## reaction Mo(acac)* → Mo(CH3C(O)CHC(CH2)O)* + H* on Mo(111), acac: acetylacetonate
rev-vdW-DF2 results
remark: this method puts whole depositions too far uphill
reaction energy (each species adsorbed separately): -0.58 eV